DFT results

Crystal & Symmetry & System & Theory & Remark & Result \\
\hline
Al₃Ni₄W & I4/mmm & - & GGA-PBEsol & - & D(E) averaged from about 0.2 eV below to about 0.2 eV above EF 0.525 states/eV per atom; modulus of rigidity (Hill average) 59.28 GPa; Young's modulus (Voigt–Reuss–Hill average) 160.9 GPa; elastic modulus C11 332.4 GPa; elastic modulus C12 62.05 GPa; elastic modulus C13 161.4 GPa \\
Nb₃TaAs₂P₂ & C2 & (001)-plane biaxial strain: +3% & r²SCAN & - & D(E) averaged from about 0.2 eV below to about 0.2 eV above EF 0.163 states/eV per atom; energy relative to the unstrained structure 35.47 meV per atom; mean in-plane stress (negative in compression) 10.85 GPa \\
CaFeSb2 & P4/nmm & at 3 GPa & GGA-PBEsol & - & D(E) averaged from about 0.2 eV below to about 0.2 eV above EF 0.681 states/eV per atom; maximum local spin moment 1.454 Bohr magnetons; MAE density (easy axis if positive) -0.354 MJ/m³; element-resolved orbital moment for the most magnetic element 0.085 Bohr magnetons \\
Cu₃Ni₂ & Immm & - & r²SCAN & - & D(E) averaged from about 0.2 eV below to about 0.2 eV above EF 0.875 states/eV per atom; spin polarization ratio near the Fermi energy -59.66 %; modulus of rigidity (Hill average) 70.17 GPa; Young's modulus (Voigt–Reuss–Hill average) 186.7 GPa; maximum local spin moment 0.539 Bohr magnetons; ν_VRH 0.330 \\
Ge₃SSe₃Te₂ & P3m1 & (0001)-plane biaxial strain: -3.6% & r²SCAN+rVV10 & - & D(E) averaged from about 0.2 eV below to about 0.2 eV above EF 0.457 states/eV per atom \\
Zn₄SnSe₅ & I4/mmm & - & HSE & - & D(E) averaged from about 0.2 eV below to about 0.2 eV above EF 0.135 states/eV per atom \\
Ti2Rh2Co2ZnAl & P-4m2 & - & r²SCAN+rVV10 & - & D(E) averaged from about 0.2 eV below to about 0.2 eV above EF 0.570 states/eV per atom \\
Nb2V3Pt & Cmmm & - & GGA-PBEsol & - & D(E) averaged from about 0.2 eV below to about 0.2 eV above EF 0.875 states/eV per atom \\
Mo₂Ru₂Nb₃ & R3̄m & - & HSE & - & D(E) averaged from about 0.2 eV below to about 0.2 eV above EF 0.611 states/eV per atom \\
SnGe₂ & P6₂22 & - & LDA & - & D(E) averaged from about 0.2 eV below to about 0.2 eV above EF 0.456 states/eV per atom \\
PtTi₂Hf & Ama2 & - & GGA-PBEsol & - & D(E) averaged from about 0.2 eV below to about 0.2 eV above EF 1.205 states/eV per atom \\
AgNi₇ & Fm3̄m & with the lattice vectors of Cu₇Ag & HSE & doubtful: the cells may be in different spin or electronic states, so their differences needn't come from the stated change & D(E) averaged from about 0.2 eV below to about 0.2 eV above EF 0.443 states/eV per atom; spin polarization ratio near the Fermi energy -41.09 %; maximum local spin moment 1.047 Bohr magnetons \\
Ti4N5 & I4/m & +1.8% shear strain between [110] and [001] & LDA & - & D(E) averaged from about 0.2 eV below to about 0.2 eV above EF 0.236 states/eV per atom \\
Zn₃Cu₂Pt₃ & Immm & - & GGA-PBEsol & - & D(E) averaged from about 0.2 eV below to about 0.2 eV above EF 0.240 states/eV per atom \\
W₂TaSe₄Te₂ & P3m1 & - & LDA & - & D(E) averaged from about 0.2 eV below to about 0.2 eV above EF 0.530 states/eV per atom \\
PdCo₄Pt & P3m1 & with the lattice vectors of FeCo₄Pd & SCAN+rVV10 & - & D(E) averaged from about 0.2 eV below to about 0.2 eV above EF 0.633 states/eV per atom; spin polarization ratio near the Fermi energy -55.87 %; maximum local spin moment 1.950 Bohr magnetons \\
W₂Ni₂Si₃Ge & P4mm & shear strain of +1.5% between the [100] and [001] directions & GGA-PBEsol & - & D(E) averaged from about 0.2 eV below to about 0.2 eV above EF 0.745 states/eV per atom; energy relative to the unstrained structure 0.367 meV per atom; shear stress σs 0.607 GPa \\
In₂BPAs₂ & Imm2 & - & LDA & - & D(E) averaged from about 0.2 eV below to about 0.2 eV above EF 0.073 states/eV per atom \\
PuBr3 & - & sheet & GGA-PBEsol & doubtful & D(E) averaged from about 0.2 eV below to about 0.2 eV above EF 2.160 states/eV per atom; spin polarization ratio near the Fermi energy 100 % \\
GaNiSc₂ & P4/mmm & - & GGA-PBEsol & - & D(E) averaged from about 0.2 eV below to about 0.2 eV above EF 0.603 states/eV per atom; mean Fermi speed 3.719 10⁵ m/s \\
NiCo₃Mn₄ & I4/mmm & - & rVV10 & - & D(E) averaged from about 0.2 eV below to about 0.2 eV above EF 0.830 states/eV per atom; spin polarization ratio near the Fermi energy 73.27 %; modulus of rigidity (Hill average) 96.47 GPa; Young's modulus (Voigt–Reuss–Hill average) 246.2 GPa; elastic modulus C11 322.4 GPa; elastic modulus C12 92.91 GPa \\
Ir₂Mo & P6/mmm & with the lattice vectors of MoNi₂ & rMGGAC & - & D(E) averaged from about 0.2 eV below to about 0.2 eV above EF 0.687 states/eV per atom \\
Au₄NbMg₃ & P4/mmm & (001)-plane biaxial strain: +2% & GGA-PBEsol & doubtful: the k-mesh, or the interpolation on it, may be too coarse & D(E) averaged from about 0.2 eV below to about 0.2 eV above EF 0.414 states/eV per atom \\
InY₂C & P6₃/mmc & - & r²SCAN & - & D(E) averaged from about 0.2 eV below to about 0.2 eV above EF 0.697 states/eV per atom; modulus of rigidity (Hill average) 42.75 GPa; Young's modulus (Voigt–Reuss–Hill average) 107.1 GPa; elastic modulus C11 138.9 GPa; elastic modulus C12 53.67 GPa; elastic modulus C13 28.10 GPa \\